DFT results

Ir(111), with a quarter layer of O in fcc hollows (2×2), surface Ir atom (bonded to 9 Ir, and to I and Hf of the adsorbate; 1.2 Å below the adsorbate-free surface's top heavy atom) beside intact adsorbed HfI4, coverage 0.98 per nm² | r2SCAN ΔSCF on r2SCAN+rVV10 geometries (remark: its lab check passed, but had no case like this; partly dissociated, with a bond stretched by over 18%; at best metastable, as a reacted form is lower; a bond of the surface opens) | Fermi-referenced Ir 4f7/2 XPS binding energy calibrated to a single measured peak: 60.51 eV | ΔE_B(Ir 4f7/2) relative to the substrate line: -0.30 eV | initial-state Ir 4f7/2 chemical shift referenced to the substrate signal: -0.34 eV | Ir 4f7/2 final-state shift vs. the substrate line: 0.04 eV